Computed values

Compound  Space group  Case  Theory  Remark  Result
Sn3Ge6Si5  R3m  -  LDA  doubtful: it includes the strain energy of another functional's geometry  formation energy from the elements 0.08 eV atom⁻¹
RhNiCuIn2  P3m1  at 3 GPa  BEEF-vdW  -  mean density of states in a window of roughly ±0.2 eV centred on EF 0.544 states/eV per atom
Pt3Hg5  Cmmm  -  r²SCAN+rVV10  doubtful: it includes the strain energy of another functional's geometry  formation energy from the elements 0.08 eV atom⁻¹
CoSn  Pm-3m  using the CoAl cell parameters  vdW-DF-cx  -  mean density of states in a window of roughly ±0.2 eV centred on EF 0.711 states/eV per atom; Fermi-surface average of vF 4.125 10⁵ m/s; shear modulus (VRH average) 122.6 GPa; aggregate Young's modulus Y (VRH) 339.6 GPa; stiffness matrix element C11 589.4 GPa; stiffness matrix element C12 445.8 GPa
FeIr3  Pm-3m  -0.8% uniaxial strain parallel to [001]  PBEsol  -  mean density of states in a window of roughly ±0.4 eV centred on EF 1.103 states/eV per atom; largest atomic spin magnetic moment 2.231 μB; magneto-crystalline anisotropy energy per atom (positive values indicate an easy axis) -1.372 meV atom⁻¹; volumetric magnetocrystalline anisotropy Kmc (positive for easy axis, negative for easy plane) -16.47 MJ/m³; M_orb for the most magnetic atomic species 0.101 μB; strain energy per atom 1.084 meV atom⁻¹
FePtZnCu  I-4m2  -  PBEsol+DMFT  -  theoretical energy band gap 0.00 eV
lithium thiogallate (LiGaS2)  I-42d  -  PET-OMat-S+D3(BJ) (machine-learned potential)  -  shear modulus (VRH average) 23.59 GPa; aggregate Young's modulus Y (VRH) 61.07 GPa; stiffness matrix element C11 70.29 GPa; stiffness matrix element C12 33.69 GPa; stiffness matrix element C13 42.51 GPa; stiffness matrix element C33 67.97 GPa
ZrNbSn2S8  Pm  -  rev-vdW-DF2  -  mean density of states in a window of roughly ±0.4 eV centred on EF 0.225 states/eV per atom
C10H8Br2F2N2Pt  P-1  pressurized to 0.5 GPa  r²SCAN+rVV10  -  average volume per atom 11.6 Å^3/atom
Cd2Mg3S3Se2  Imm2  -  PET-MAD-S 1.6+D3(BJ) (machine-learned potential)  -  average volume per atom 24.6 Å^3/atom
Sr3Ir7Cu2  R-3m  pressurized to 2.5 GPa  HSE12s  doubtful  mean density of states in a window of roughly ±0.4 eV centred on EF 0.509 states/eV per atom
Be2Zn2TeS3  Cm  -  r2SCAN  doubtful  electron effective mass 0.41 mₑ